monoclinic hafnium oxide, Ti at the Hf position adjacent to a N interstitial, charge +2, spin 1/2, about C1 symmetry, nucleus: Hf with 7 O at 2.03 to 2.43 Å, 3.23 Å from the atom with the most spin by DD-PBE0 on HSE06 geometries -> Voronoi atomic spin population ρ 0.008 electrons